Computed values

compound & system & method & remark & μ_Be in the PAW sphere at defect charge state q = +2 [μB] & μ_Be in the PAW sphere at defect charge state q = 0 [μB] \\
\hline
B-O₅Ta₂ & Be incorporated on the Ta sublattice (Be_Ta) & r2SCAN & this charge state isn't settled & 0.00 & -0.01 \\